Q: What does r²SCAN+rVV10 give for Y-doped wurtzite AlN with Y on 16.7% of cation sites, confined to alternate (0001) planes (no external stress, supercell composition Al₄₀Y₈N₄₈) (remark: this method missed its lab check)?
A: The optical permittivity perpendicular to c is 4.80 and the optical permittivity along c is 4.78.

Q: What does DFT (LDA) give for wurtzite-type AlN substituted with zinc on 18.8% of the cation sites and compensating nitrogen vacancies on 6.25% of the nitrogen sites (zero pressure, one Al₃₉Zn₉N₄₅ SQS) (remark: the same calculation in r2SCAN+rVV10 missed its lab check)?
A: The optical permittivity perpendicular to c is 4.85 and the optical permittivity along c is 5.23.

Q: What does r²SCAN+rVV10 give for GaN (wurtzite), Zn content 4.17% and Nb content 2.08% of cation sites (zero pressure, one Ga₄₅Zn₂NbN₄₈ SQS) (remark: this method missed its lab check)?
A: The optical permittivity perpendicular to c is 5.54 and the optical permittivity along c is 5.74.

Task: estimate the r²SCAN+rVV10 result for AlN (wurtzite), Zn content 6.25% and Mo content 2.08% of cation sites (zero pressure, one Al₄₄Zn₃MoN₄₈ SQS) (remark: this method missed its lab check).
Answer: optical permittivity perpendicular to c 4.52 and optical permittivity along c 4.85

Task: estimate the DFT-r2SCAN result for wurtzite ZnO with Mg on 4.17% of the cation sites (stress-free, one quasi-random Zn46Mg2O48 cell) (remark: the same calculation in r2SCAN+rVV10 missed its lab check).
Answer: optical permittivity perpendicular to c 4.22 and optical permittivity along c 4.29

Q: What does DFT (LDA) give for w-ZnO with 4.17% Ge and 4.17% compensating vacancies on the cation sublattice (zero pressure, one Zn₄₄Ge₂O₄₈ SQS) (remark: the same calculation in r2SCAN+rVV10 missed its lab check)?
A: The optical permittivity perpendicular to c is 4.90 and the optical permittivity along c is 4.96.

Q: What does DFT-PBEsol give for wurtzite GaN with 8.33% Gd on the cation sublattice ((0001) film, biaxial strain ε = +1%, one quasi-random cation arrangement in a Ga₄₄Gd₄N₄₈ cell) (remark: the same calculation in r2SCAN+rVV10 missed its lab check)?
A: The optical permittivity perpendicular to c is 6.24 and the optical permittivity along c is 6.34.

Task: estimate the DFT-HSE06 result for Al₀.₇₅Sc₀.₂₅N:As (wurtzite, 4.17% of anion sites substituted) (zero pressure, one Al₃₆Sc₁₂N₄₆As₂ SQS) (remark: the same calculation in r2SCAN+rVV10 missed its lab check).
Answer: optical permittivity perpendicular to c 4.88 and optical permittivity along c 5.11

Q: What does DFT (LDA) give for AlN (wurtzite), Li content 12.5% and Si content 25% of cation sites (zero pressure, one Al₃₀Si₁₂Li₆N₄₈ SQS) (remark: the same calculation in r2SCAN+rVV10 missed its lab check)?
A: The optical permittivity perpendicular to c is 4.54 and the optical permittivity along c is 4.76.

Task: estimate the DFT-HSE06 result for AlN (wurtzite), Zn content 16.7% and Hf content 16.7% of cation sites (zero pressure, one Al₃₂Zn₈Hf₈N₄₈ SQS) (remark: the same calculation in r2SCAN+rVV10 missed its lab check).
Answer: optical permittivity perpendicular to c 4.83 and optical permittivity along c 5.04

Q: What does DFT-PBEsol give for AlN (wurtzite), B content 12.5% and La content 12.5% of cation sites (zero pressure, one Al₃₆B₆La₆N₄₈ SQS) (remark: the same calculation in r2SCAN+rVV10 missed its lab check)?
A: The optical permittivity perpendicular to c is 5.54 and the optical permittivity along c is 5.66.

Task: estimate the DFT-r2SCAN result for AlN (wurtzite), Mg content 25% and Si content 25% of cation sites (zero pressure, one Al₂₄Mg₁₂Si₁₂N₄₈ SQS) (remark: the same calculation in r2SCAN+rVV10 missed its lab check).
Answer: optical permittivity perpendicular to c 4.24 and optical permittivity along c 4.40

Q: What does DFT-PBEsol give for w-GaN with 18.8% Ti and 6.25% compensating vacancies on the cation sublattice (zero pressure, one Ga₃₆Ti₉N₄₈ SQS) (remark: the same calculation in r2SCAN+rVV10 missed its lab check)?
A: The optical permittivity perpendicular to c is 6.27 and the optical permittivity along c is 6.54.

Task: estimate the DFT-PBEsol result for wurtzite ZnO ((0001) film at -2% biaxial strain) (remark: the same calculation in r2SCAN+rVV10 missed its lab check).
Answer: optical permittivity perpendicular to c 5.27 and optical permittivity along c 5.42

Q: What does r²SCAN+rVV10 give for wurtzite GaN with 8.33% In on the cation sublattice ((0001) film, biaxial strain ε = -3%, one quasi-random cation arrangement in a Ga₄₄In₄N₄₈ cell) (remark: this method missed its lab check)?
A: The optical permittivity perpendicular to c is 5.33 and the optical permittivity along c is 5.77.

Q: What does DFT-HSE06 give for wurtzite ZnO with 33.3% Cd on the cation sublattice (zero pressure, one Zn₃₂Cd₁₆O₄₈ SQS) (remark: the same calculation in r2SCAN+rVV10 missed its lab check)?
A: The optical permittivity perpendicular to c is 4.05 and the optical permittivity along c is 4.11.

Task: estimate the DFT (LDA) result for B-doped wurtzite AlN with B on 16.7% of cation sites, confined to alternate (0001) planes (no external stress, supercell composition Al₄₀B₈N₄₈) (remark: the same calculation in r2SCAN+rVV10 missed its lab check).
Answer: optical permittivity perpendicular to c 4.64 and optical permittivity along c 4.79

Task: estimate the r²SCAN+rVV10 result for wurtzite Al₀.₆₇Sc₀.₃₃N with 2.08% Y on the cation sublattice (zero pressure, one Al₃₁Sc₁₆YN₄₈ SQS) (remark: this method missed its lab check).
Answer: optical permittivity perpendicular to c 5.04 and optical permittivity along c 5.26

Q: What does DFT-r2SCAN give for GaN (wurtzite), Sr content 25% and Ge content 25% of cation sites (zero pressure, one Ga₂₄Sr₁₂Ge₁₂N₄₈ SQS) (remark: the same calculation in r2SCAN+rVV10 missed its lab check; the gap is narrow, which makes responses unsure)?
A: The optical permittivity perpendicular to c is 5.98 and the optical permittivity along c is 6.00.

Q: What does r²SCAN+rVV10 give for ZnO:Se (wurtzite, 8.33% of anion sites substituted) (no external stress, supercell composition Zn₄₈O₄₄Se₄) (remark: this method missed its lab check)?
A: The optical permittivity perpendicular to c is 4.67 and the optical permittivity along c is 4.88.

Task: estimate the DFT-r2SCAN result for wurtzite Al0.75Sc0.25N with B on 8.33% of the cation sites (stress-free, one quasi-random Al32Sc12B4N48 cell) (remark: the same calculation in r2SCAN+rVV10 missed its lab check).
Answer: optical permittivity perpendicular to c 4.87 and optical permittivity along c 5.07

Task: estimate the DFT-PBEsol result for wurtzite Al0.75Sc0.25N with La on 8.33% of the cation sites ((0001) film at 0% biaxial strain, one quasi-random Al32Sc12La4N48 cell) (remark: the same calculation in r2SCAN+rVV10 missed its lab check).
Answer: optical permittivity perpendicular to c 5.78 and optical permittivity along c 5.96

Task: estimate the DFT-PBEsol result for GaN (wurtzite), Zn content 12.5% and Hf content 12.5% of cation sites (zero pressure, one Ga₃₆Zn₆Hf₆N₄₈ SQS) (remark: the same calculation in r2SCAN+rVV10 missed its lab check).
Answer: optical permittivity perpendicular to c 6.35 and optical permittivity along c 6.66

Task: estimate the DFT-r2SCAN result for wurtzite AlN with In on 50% of the cation sites (stress-free, one quasi-random Al24In24N48 cell) (remark: the same calculation in r2SCAN+rVV10 missed its lab check).
Answer: optical permittivity perpendicular to c 5.49 and optical permittivity along c 5.73